Calculated properties

When the gas-phase ligand exchange Hf(N(CH3)2)4 + Si2H6 → HfH(N(CH3)2)3 + CH3N(CH3)SiH2SiH3 is calculated with PBE0-D3(BJ)//ωB97X-D3(BJ) (remark: not checked against measurements; the saddle lies below the separated products), the activation enthalpy at 298 K (from separated reactants, singlet path) is 10.6 kJ/mol.

When the gas-phase abstraction Rh(Me-amd)(CO)2 + CH3 → Rh(CH3NC(CH2)NCH3)(CO)2 + CH4 (Me-amd: N,N'-dimethylacetamidinate) is calculated with PBE0-D3(BJ)//ωB97X-D3(BJ) (remark: the same calculation in ωB97M-V missed its lab check on activation energies), the activation enthalpy at 298 K (from separated reactants, doublet path) is 24.7 kJ/mol.

When the gas-phase ligand exchange WH2Cp2 + SiCl$_{4}$ = WHClCp2 + SiHCl$_{3}$ is calculated with PW6B95-D3(BJ)//ωB97X-D3(BJ) (remark: not checked against measurements), the activation enthalpy at 298 K (from separated reactants, singlet path) is 132.9 kJ/mol.

When the gas-phase reaction of Al(CH$_{3}$CH(CH$_{3}$)O)(CH$_{3}$)$_{2}$ with N$_{2}$H$_{4}$ to form Al(CH$_{3}$CH(CH$_{3}$)O)(NH$_{2}$NH)(CH$_{3}$) and CH$_{4}$ is calculated with PW6B95-D3(BJ)//ωB97X-D3(BJ) (remark: the same calculation in ωB97M-V missed its lab check on activation energies), the activation enthalpy at 298 K (from separated reactants, singlet path) is 21.1 kJ/mol.

We ran PBE0-D3(BJ)//ωB97X-D3(BJ) on the gas-phase ligand exchange NbF5 + BBr3 → NbBrF4 + BBr2F (remark: not checked against measurements) and found that its activation enthalpy at 298 K (from separated reactants, singlet path) is 2.6 kJ/mol.

When the gas-phase abstraction Ir(cod)Cp + OH → Ir(cyclo[CH2CH2CHCHCH2CHCHCH])Cp + H2O (cod: 1,5-cyclooctadiene) is calculated with PBE0-D3(BJ)//ωB97X-D3(BJ) (remark: the same calculation in ωB97M-V missed its lab check on activation energies), the activation enthalpy at 298 K (from separated reactants, doublet path) is -32.9 kJ/mol.

We ran CCSD(T)//ωB97X-D3(BJ) on the gas-phase conversion of SiH$_{2}$I$_{2}$ to SiHI$_{2}$OC(CH$_{3}$)(O) via protonolysis by CH$_{3}$C(O)OH with release of H$_{2}$ (remark: the same calculation in ωB97M-V missed its lab check on activation energies; its basis overbinds saddles with such heavy atoms, so the barrier is probably too low) and found that its activation enthalpy at 298 K (from separated reactants, singlet path) is 78.6 kJ/mol.

When the gas-phase conversion of In(CH$_{3}$)$_{2}$F to In(CH$_{3}$)F$_{2}$ via protonolysis by HF with release of CH$_{4}$ is calculated with PBE0-D3(BJ)//ωB97X-D3(BJ) (remark: the same calculation in ωB97M-V missed its lab check on activation energies), the activation enthalpy at 298 K (from separated reactants, singlet path) is 24.0 kJ/mol.

When the gas-phase conversion of Ta(CH$_{3}$)$_{3}$Cl$_{2}$ to Ta(CH$_{3}$O)(CH$_{3}$)$_{2}$Cl$_{2}$ via protonolysis by CH$_{3}$OH with release of CH$_{4}$ is calculated with PW6B95-D3(BJ)//ωB97X-D3(BJ) (remark: the same calculation in ωB97M-V missed its lab check on activation energies), the activation enthalpy at 298 K (from separated reactants, singlet path) is 29.4 kJ/mol.

We ran PW6B95-D3(BJ)//ωB97X-D3(BJ) on the gas-phase protolysis SiCl2(NH2)2 + NH3 → SiCl(NH2)3 + HCl (remark: the same calculation in ωB97M-V missed its lab check on activation energies; the saddle lies below the separated products) and found that its activation enthalpy at 298 K (from separated reactants, singlet path) is 9.4 kJ/mol.

We ran ωB97M-V//ωB97X-D3(BJ) on the gas-phase protolysis Al(N(CH3)2)3 + N2H4 → Al(N(CH3)2)2(NH2NH) + HN(CH3)2 (remark: this method missed its lab check on activation energies; the saddle lies below the separated products; a lower saddle may exist) and found that its activation enthalpy at 298 K (from separated reactants, singlet path) is -24.4 kJ/mol.

We ran ωB97M-V//ωB97X-D3(BJ) on the gas-phase oxidative addition Ir(EtCp)(CO) + NH3 → IrH(EtCp)(NH2)(CO) (remark: this method missed its lab check on activation energies; strong spin-orbit coupling is left out) and found that its activation enthalpy at 298 K (from separated reactants, singlet path) is -42.6 kJ/mol.

When the gas-phase conversion of Ga(C$_{2}$H$_{5}$)$_{2}$(CH$_{3}$O) to Ga(C$_{2}$H$_{5}$)(CH$_{3}$O)$_{2}$ via protonolysis by CH$_{3}$OH with release of C$_{2}$H$_{6}$ is calculated with PW6B95-D3(BJ)//ωB97X-D3(BJ) (remark: the same calculation in ωB97M-V missed its lab check on activation energies), the activation enthalpy at 298 K (from separated reactants, singlet path) is 47.9 kJ/mol.

We ran PW6B95-D3(BJ)//ωB97X-D3(BJ) on the gas-phase abstraction WH2Cp2 + O → WHCp2 + OH (remark: the same calculation in ωB97M-V missed its lab check on activation energies; the saddle lies below the separated products; strong spin-orbit coupling is left out) and found that its activation enthalpy at 298 K (from separated reactants, triplet path) is -165.3 kJ/mol.

When the gas-phase conversion of MoO$_{2}$(CH$_{3}$O)Cl to MoO$_{2}$(CH$_{3}$O)$_{2}$ via protonolysis by CH$_{3}$OH with release of HCl is calculated with CCSD(T)//ωB97X-D3(BJ) (remark: the same calculation in ωB97M-V missed its lab check on activation energies; its basis overbinds saddles with such heavy atoms, so the barrier is probably too low), the activation enthalpy at 298 K (from separated reactants, singlet path) is 21.4 kJ/mol.

We ran ωB97M-V//ωB97X-D3(BJ) on the gas-phase reaction of the precursor Rh(C$_{2}$H$_{4}$)$_{2}$(acac) with the co-reactant PH$_{3}$, giving RhH(C$_{2}$H$_{4}$)$_{2}$(acac)(PH$_{2}$) by oxidative addition (acac: acetylacetonate) (remark: this method missed its lab check on activation energies) and found that its activation enthalpy at 298 K (from separated reactants, singlet path) is 55.6 kJ/mol.